First-principles data

the gas-phase protolysis Nb((CH3)3CN)(N(CH3)2)3 + CH3OH → Nb((CH3)3CN)(N(CH3)2)2(CH3O) + HN(CH3)2 was studied in ωB97X-D3(BJ), where its r_Nb–O (new bond in product 1) equals 1.92 Å, its MBO of the newly formed Nb–O bond in product 1 equals 0.83, its charge on Nb in the first product from Hirshfeld population analysis equals 0.81 e, its length of the newly formed H–N bond in the second product equals 1.01 Å and its Mayer bond order of the new H-N bond in the second product equals 0.98.